## tetragonal Pd2ScY2 (No. 127)
DFT-r2SCAN results
Y 4d electron count per atom (filled states): 2.0
DOS-weighted average of E − E_F over occupied Y 4d states: -2.22 eV
Sc 3d electron count per atom (filled states): 1.7
DOS-weighted average of E − E_F over occupied Sc 3d states: -1.54 eV
Pd 4d electron count per atom (filled states): 9.3
DOS-weighted average of E − E_F over occupied Pd 4d states: -3.69 eV

## triclinic Ni2P2S3Se3 (No. 1)
r2SCAN+rVV10 results
Ni 3d electron count per atom (filled states): 8.5
centroid of the occupied Ni 3d PDOS (E_VBM = 0): -2.23 eV
P 3p electron count per atom (filled states): 3.0
Se 4p electron count per atom (filled states): 4.4
centroid of the occupied Se 4p PDOS (E_VBM = 0): -2.89 eV
S 3p electron count per atom (filled states): 4.6

## tetragonal Au2GaPd5 (No. 139)
DFT-r2SCAN results
Pd 4d electron count per atom (filled states): 9.3
DOS-weighted average of E − E_F over occupied Pd 4d states: -2.47 eV
Au 5d electron count per atom (filled states): 9.7
DOS-weighted average of E − E_F over occupied Au 5d states: -4.02 eV
Ga 4s electron count per atom (filled states): 1.2
DOS-weighted average of E − E_F over occupied Ga 4s states: -6.72 eV

## tetragonal GaLaNiPRh (No. 129)
DFT-r2SCAN results
La 5d electron count per atom (filled states): 2.3
DOS-weighted average of E − E_F over occupied La 5d states: -2.87 eV
La 4f electron count per atom (filled states): 0.2
DOS-weighted average of E − E_F over occupied La 4f states: -2.08 eV
Ni 3d electron count per atom (filled states): 8.8
DOS-weighted average of E − E_F over occupied Ni 3d states: -2.01 eV